Compound & Case & Method & Remark & Reactive adsorption energy from the gas (negative if exothermic) [eV] \\
\hline
acetylacetone (enol) adsorbed on bare tetragonal SrTiO3(001), SrO-ended & coverage 0.83 per nm², reacted: split into C5H7O2 (on Sr) and H (on O), 1 O-H bond opened & HSE06-D3//r2SCAN+rVV10 & the real surface's reconstruction is left out; other products may be lower & -2.61 \\
H$_{2}$O$_{2}$ on the bare GaN(10$\bar{1}$0) surface & coverage 1.01 per nm², reacted: split into O2H (on Ga) and H (on N), 1 O-H bond opened & r2SCAN+rVV10 & not checked against measurements; other products may be lower & -2.97 \\